First-principles data

At the r²SCAN level, the Σ13 (320)[001] symmetric tilt grain boundary in fcc Cu (normal tension at 0 K, lateral dimensions held fixed, 50-site periodic bicrystal, 3.6 Å narrowest, boundaries 13 Å apart, 450 eV basis cutoff, strain taken against the clean bicrystal's length) shows a distance between the Cu–Cu neighbours stretched most by the load at 0% strain of 2.76 angstrom and a r_void (largest void, to the closest nucleus) at 0% applied strain of 1.9 angstrom.
At the r²SCAN level, Cu₃Sn in Pmmn, No. 59 (Strukturbericht D0_a, b < c < a setting, stretched along [100] under uniaxial stress) shows a length of the most stretched Cu–Cu bond at 0% tensile strain of 2.769 angstrom, a length of the most stretched Cu–Cu bond at 1% tensile strain of 2.802 angstrom, a length of the most stretched Cu–Cu bond at 2.5% tensile strain of 2.853 angstrom, a length of the most stretched Cu–Cu bond at 5% tensile strain of 2.938 angstrom, a length of the most stretched Cu–Cu bond at 7.5% tensile strain of 3.035 angstrom and a length of the most stretched Cu–Cu bond at 8.8% tensile strain of 3.078 angstrom.